formula; symmetry; method; result
Hg1 Li6 S8 Si3 Te2; C2, monoclinic; r2SCAN; "density 3.20 g cm⁻³; decomposition energy ΔEd (compound minus competing phases) 50 meV per atom; atomisation energy per atom 3.60 eV per atom"
Ca3 In1 Te4; Pm-3m, cubic; r2SCAN; "density 4.81 g cm⁻³; decomposition energy ΔEd (compound minus competing phases) 47 meV per atom; atomisation energy per atom 3.73 eV per atom; N(EF) 0.17 per eV per atom"